Computed values

formula & symmetry & case & theory & C$_{Q}$(¹¹⁵In) [MHz] & ∫(ρ↑ − ρ↓) dV over the atom's Voronoi cell [electrons] \\
\hline
bixbyite In$_{2}$O$_{3}$ & Ia$\bar{3}$, No. 206 & N$_{O}$–Mg$_{In}$ complex, charge +2, spin 1, on the In site with 6 O at a mean 2.19 Å, about C1 symmetry, nucleus: In with 5 O at 2.10 to 2.17 Å, 3.47 Å from the atom with the most spin & r2SCAN on HSE06 geometries & 231 & 0.006 \\